a shorted capacitor of polar (Pca21) Hf0.5Zr0.5O2 (001) between Mo(110) electrodes, 8 cation planes thick, ordered alloy, bcc Mo strained to fit the film, abrupt single-domain model, polarization counted from cubic fluorite, with 1/2 O removed and 1/2 F added for each outermost cation at its top interface, polarized toward the top interface
functional: LDA on r2SCAN+rVV10 geometries
remark: not checked against measurements; includes any change in the interface's reconstruction
energy change from the stoichiometric interface (relative to O2 and F2 at 0 K, uncorrected): 0.35 eV per O replaced